Calculated properties

| compound | space group | case | functional | remark | result |
|---|---|---|---|---|---|
| Mn5FeIr3 | Cmcm | (221) surface | r2SCAN meta-GGA | - | work function φ 4.46 eV |
| MoFe3Au3ZnSn | P4mm | - | r2SCAN meta-GGA | the magnetic order is undecided | magnetization M 0.90 μB per atom |
| Sc2CoSi2 | C2/m | - | r2SCAN meta-GGA | - | volume 16.0 A^3/atom |
| AuPtMg2 | Fm-3m | - | r2SCAN meta-GGA | - | modulus of elasticity in shear 31 GPa; elastic modulus 84 GPa |
| Pd7Se2 | P21/c | - | r2SCAN meta-GGA | - | magnetization M 0.00 μB per atom |
| Mo4W3Nb2 | P-3m1 | (10-12) facet | r2SCAN meta-GGA | - | surface energy γ 3.28 J m-2 |
| Zr2Na3ClO6 | Cm | start: r²SCAN | GW (G0W0@r2SCAN) | - | calculated band gap 5.63 eV |
| Fe2MnF9 | C2/c | - | r2SCAN+U | - | density 3.16 g cm⁻³; energy above the convex hull of competing phases 24 meV atom⁻¹ |
| HfNiY3N5 | P21/c | - | PET-MAD, harmonic, on a structure that the potential relaxed and DFT didn't | - | minimum optical mode frequency at Γ from a machine-learning force field (MLFF, imaginary modes negative) 102 cm^-1; MLIP highest zone-center phonon frequency without the non-analytical correction 696 cm^-1; minimum phonon frequency over cell-doubling q-points with a machine-learned interatomic potential (negative values denote imaginary frequencies) 64 cm^-1; frequency of the most unstable phonon mode with a machine-learned interatomic potential (negative, or 0 if all modes are stable) 0 cm^-1; maximum phonon frequency (machine-learning potential) 702 cm^-1; MLIP-predicted mean phonon wavenumber 333 cm^-1 |
| CrBeN2 | R3m | - | r2SCAN meta-GGA | - | magnetization M 0.00 μB per atom |
| NiCo2Ti11C11 | P4/mmm | - | r2SCAN meta-GGA | - | bulk modulus 242 GPa |
| Cu2WBa | P-3m1 | - | PET-MAD, harmonic, on a structure that the potential relaxed and DFT didn't | - | minimum optical mode frequency at Γ from a machine-learning force field (MLFF, imaginary modes negative) 3 cm^-1; MLIP highest zone-center phonon frequency without the non-analytical correction 230 cm^-1; minimum phonon frequency over cell-doubling q-points with a machine-learned interatomic potential (negative values denote imaginary frequencies) 1 cm^-1; frequency of the most unstable phonon mode with a machine-learned interatomic potential (negative, or 0 if all modes are stable) 0 cm^-1; maximum phonon frequency (machine-learning potential) 233 cm^-1; MLIP-predicted mean phonon wavenumber 117 cm^-1 |
| SnFeBa | P-1 | - | r2SCAN meta-GGA | the magnetic order is undecided | magnetization M 0.89 μB per atom |
| Mo2YN3 | P-31m | - | r2SCAN meta-GGA | - | volume 12.2 A^3/atom |
| Sc3In3(NO3)2F16 | P-1 | start: r²SCAN | derived from DFT (r2SCAN) | - | band gap of the r2SCAN starting point for G0W0 4.13 eV |
| HfSc2MnSe6 | R3 | - | r2SCAN+rVV10 | - | density 5.54 g cm⁻³; energy above the convex hull of competing phases 45 meV atom⁻¹; E_coh 5.07 eV/atom |
| Co3Si | I-4 | (210) facet | r2SCAN meta-GGA | - | work function φ 4.75 eV |
| WZnN2 | P63/mmc | - | HSE06 hybrid DFT | - | calculated band gap 0.96 eV |
| MgB12H9 | P1 | - | r2SCAN meta-GGA | - | energy above the convex hull of competing phases 26 meV atom⁻¹ |
| FeGeS2 | C222 | - | r2SCAN+rVV10 | - | volume 20.8 A^3/atom |
| AlMgAsTe | P3m1 | - | HSE06 hybrid DFT | - | calculated band gap 1.01 eV |
| Sc2BeSiO6 | P21/c | - | r2SCAN meta-GGA | - | bulk modulus 232 GPa |
| GdLaO2 | R-3m | - | r2SCAN meta-GGA | - | density 8.56 g cm⁻³; energy above the convex hull of competing phases 32 meV atom⁻¹; E_coh 6.46 eV/atom; electronic density of states at the Fermi level N(EF) 0.30 per eV per atom |
| Ti2Ba2O5 | P4/mmm | - | r2SCAN meta-GGA | - | heat of formation -3.14 eV/atom |